Computed values

DFT-HSE06 gives a Si atom (bonded to 3 O at 1.59 to 1.62 Å and 1 N at 1.70 Å; bonded to the added O; 1.1 Å into the amorphous Si4O5N2 from the interface) at interstitial O (charge 0; 0.5 Å into the Si from the interface) in a stack of Si(001)–Si4O5N2 interface (remark: one small model of the interface) a ground-state intrinsic atomic orbital (IAO) charge on the silicon atom of 1.72 e.
DFT-HSE06 gives a Si atom (bonded to 4 Si at 2.34 to 2.37 Å; 3.8 Å from the defect's centre; 6.5 Å into the Si from the other interface) at a Si vacancy (charge 0; 8.6 Å into the Si from the interface) in a stack of Si(110)–SiO2 interface (remark: one small model of the interface) a ground-state intrinsic atomic orbital (IAO) charge on the silicon atom of 0.00 e.